First-principles data

* orthorhombic In1 Pd4 (space group Imma, #74): r2SCAN meta-GGA density 11.23 g/cm3, average nearest-neighbor distance 2.666 angstrom, length of lattice vector a 4.332 angstrom, lattice parameter b 5.454 angstrom, c 13.53 angstrom, Pd-site bond distance averaged over the first neighbor shell 2.831 angstrom
* cubic Ga (space group Pa-3, #205): DFT (PBEsol) density 6.397 g/cm3, average nearest-neighbor distance 2.796 angstrom, length of lattice vector a 5.251 angstrom, average Ga-site bond length (7 nearest neighbors) 2.808 angstrom [measured: Ga (orthorhombic, Cmce): density = 5.9 g/cm³ (293 K)]
* orthorhombic S1 Se2 Te3 Zn6 (space group Amm2, #38): HSE06 hybrid DFT density 5.253 g/cm3, average nearest-neighbor distance 2.491 angstrom, length of lattice vector a 12.50 angstrom, lattice parameter b 8.331 angstrom, c 11.72 angstrom
* orthorhombic Cl3 Cs2 Hf1 I3 (space group Fmm2, #42): HSE06 hybrid DFT density 4.125 g/cm3, average nearest-neighbor distance 2.924 angstrom, length of lattice vector a 11.18 angstrom, lattice parameter b 11.51 angstrom, c 11.65 angstrom, average Hf-site bond length (3 nearest neighbors) 2.417 angstrom
* triclinic Hg2 Pb1 S6 Zn3 (space group P1, #1): HSE06 hybrid DFT density 5.756 g/cm3, average nearest-neighbor distance 2.419 angstrom, length of lattice vector a 6.673 angstrom, lattice parameter b 7.051 angstrom, c 7.050 angstrom, average Pb-site bond length (4 nearest neighbors) 2.827 angstrom
* orthorhombic Mo5 Ta3 (space group Imm2, #44): r2SCAN meta-GGA density 12.95 g/cm3, average nearest-neighbor distance 2.735 angstrom, length of lattice vector a 3.201 angstrom, lattice parameter b 4.517 angstrom, c 18.14 angstrom, average Ta-site bond length (14 nearest neighbors) 2.962 angstrom
* orthorhombic Cs3 F1 H2 (space group Cmcm, #63): HSE06 hybrid DFT density 3.780 g/cm3, average nearest-neighbor distance 3.072 angstrom, length of lattice vector a 6.263 angstrom, lattice parameter b 18.80 angstrom, c 6.265 angstrom
* SrCaSn2O6 (space group Pmn21): r2SCAN meta-GGA density 5.928 g/cm3, average nearest-neighbor distance 2.137 angstrom, length of lattice vector a 8.004 angstrom, lattice parameter b 5.729 angstrom, c 5.634 angstrom, average Sn-site bond length (6 nearest neighbors) 2.068 angstrom
* SbSe2 (space group P-3m1): r2SCAN+D3(BJ) density 5.870 g/cm3, average nearest-neighbor distance 2.772 angstrom, length of lattice vector a 3.837 angstrom, c 6.204 angstrom, shortest Sb nearest-neighbor distance 2.772 angstrom
* PtN2 (space group Pa-3), +1.5% uniaxial strain along [001]: HSE06 hybrid DFT density 13.38 g/cm3, average nearest-neighbor distance 1.632 angstrom, shortest Pt–X distance (X in the first shell) 2.066 angstrom, maximum first-shell bond length around platinum 2.092 angstrom, average transverse strain -0.152 %
* CdSe (space group R3m): r2SCAN meta-GGA density 5.494 g/cm3, average nearest-neighbor distance 2.658 angstrom, length of lattice vector a 4.342 angstrom, c 42.51 angstrom, average Cd-site bond length (4 nearest neighbors) 2.658 angstrom [measured: CdSe (hexagonal, P63mc): density = 5.67 g/cm³]
* trigonal Ge2 Pb7 Sn3 (space group P3m1, #156): r2SCAN meta-GGA density 7.303 g/cm3, average nearest-neighbor distance 2.828 angstrom, length of lattice vector a 4.689 angstrom, c 23.30 angstrom, average Pb-site bond length (4 nearest neighbors) 2.913 angstrom
* B2PN (space group P-6m2), Pmm2 order with 0% unlike pairs: r2SCAN+rVV10 density 2.242 g/cm3, average nearest-neighbor distance 1.680 angstrom
* monoclinic ordered Zr0.5Ti0.5AsSe (space group C2/c, #15): r2SCAN meta-GGA density 6.371 g/cm3, average nearest-neighbor distance 2.602 angstrom, length of lattice vector a 6.300 angstrom, lattice parameter b 12.53 angstrom, c 6.290 angstrom, conventional unit cell angle β 110.2 deg
* MoPtTe4 (space group P-6m2): r2SCAN+rVV10 density 8.519 g/cm3, average nearest-neighbor distance 2.722 angstrom, length of lattice vector a 3.666 angstrom, c 13.43 angstrom, average Pt-site bond length (6 nearest neighbors) 2.695 angstrom
* hexagonal Ag1 Cu1 Se1 (space group P6_3/mmc, #194): r2SCAN meta-GGA density 7.658 g/cm3, average nearest-neighbor distance 2.589 angstrom, length of lattice vector a 4.118 angstrom, c 7.394 angstrom, average Ag-site bond length (12 nearest neighbors) 3.012 angstrom [measured: Ag1 Cu1 Se1 (eucairite): density = 7.7 g/cm³]